First-principles data

formula	space group	system	functional	remark	total effective barrier to diffusion via V_Al in the a direction at 300 °C, formation and migration included [eV]	effective activation energy for Al interstitial-mediated diffusion along the a axis at 300 °C (formation + migration) [eV]
Al6Re	No. 63	0.2 at.% Re-rich	RPBE + dilute-defect thermodynamics	the same calculation in r2SCAN missed its lab check on diffusion in compounds	1.57	2.17